Computed values

We ran harmonic transition-state theory on r2SCAN+rVV10//rev-vdW-DF2 on the surface reaction Rh(CH2CHCH2)(CO)2_ads → Rh(CH2CHCH)(CO)2_ads + H_ads on Rh(211) with 11.2 × 10¹⁴ cm⁻² of preadsorbed H (slab cell with a surface area of 1.07 nm²) (remark: the same calculation in rev-vdW-DF2 missed its lab check on clean surfaces' barriers; the layer rearranges into a higher form than its reference, and a lower one may exist; the slab's lower magnetic state isn't used; may be too fast, as any rise to the separated fragments isn't counted) and found that its log10 of the forward rate constant in s⁻¹ (200 °C) is 7.3, its log10 of the forward rate constant in s⁻¹ (300 °C) is 8.3, its log10 of the forward rate constant in s⁻¹ (400 °C) is 9.1 and its log10 of the reaction probability per collision from the gas (300 °C, if the layer doesn't block it) is 0.0.